Calculated properties

According to r2SCAN+rVV10, an O atom (in CH2O; bonded to C, and to 3 Co of the surface) of the adsorbed product of the step OMe* → H2C=O* + H* (earlier: OMe is adsorbed alone) on clean (0001) surface of cobalt (coverage 1.19 per nm²) (remark: the product may have lower forms) has a d_O-C of 1.36 angstrom, a closest O–Co contact distance to the surface of 1.99 angstrom, a maximum bond length r_max(O–Co_surf) of 2.08 angstrom and a Δz above the uppermost heavy atom of the adsorbate-free surface of 1.5 angstrom.
According to r2SCAN+rVV10, an O atom (bonded to C and Ti, and to Si of the surface; one of 2 alike) of intact adsorbed Ti(OiPr)4 on bare NiSi(010), in the setting Pnma, whose b is the shortest axis (coverage 0.44 per nm²) (remark: the thin slab distorts; the surface is metastable, as it has a lower form; partly dissociated, with a bond stretched by over 18%) has a d_O-C of 1.47 angstrom, a d_O-Ti of 2.19 angstrom, an interatomic distance of the O-Si bond (adsorbate to substrate) of 1.76 angstrom and a Δz above the uppermost heavy atom of the adsorbate-free surface of 1.6 angstrom.
At the r2SCAN+rVV10 level, an O atom (bonded to C; one of 4 alike) of intact adsorbed Mo(CO)6 on clean anatase TiO₂(101) (coverage 0.86 per nm²) shows a d_O-C of 1.14 angstrom and a Δz above the uppermost heavy atom of the adsorbate-free surface of 1.6 angstrom.
According to r2SCAN+rVV10, an O atom (in CO; bonded to C) of reacted Mo(CO)6 (split into C5MoO5 (on Cu) and CO (on Cu)) on clean (100) surface of copper (coverage 0.99 per nm²) (remark: other products may be lower) has a d_O-C of 1.19 angstrom and a Δz above the uppermost heavy atom of the adsorbate-free surface of 2.4 angstrom.
According to r2SCAN+rVV10, an O atom (bonded to C and Ti, and to Hf of the surface; one of 3 alike) of intact adsorbed Ti(OMe)4 on surface-hydroxylated m-HfO₂(1̄11) (2.3 OH_t and 2.3 OH_br per nm²) (coverage 0.76 per nm²) (remark: a bond of the surface opens) has a d_O-C of 1.43 angstrom, a d_O-Ti of 1.91 angstrom, an interatomic distance of the O-Hf bond (adsorbate to substrate) of 2.21 angstrom and a Δz above the uppermost heavy atom of the adsorbate-free surface of 0.5 angstrom.
According to r2SCAN+rVV10, an O atom (bonded to C, and to Ta of the surface) of intact adsorbed acetic acid on am-Ta₂O₅ with a surface OH concentration of 4.7 per nm² (coverage 0.79 per nm²) (remark: one small patch, and a learned potential made the glass; the surface is metastable, as it has a lower form; at best metastable, as a reacted form is lower) has a d_O-C of 1.24 angstrom, an interatomic distance of the O-Ta bond (adsorbate to substrate) of 2.27 angstrom and a Δz above the uppermost heavy atom of the adsorbate-free surface of -1.8 angstrom.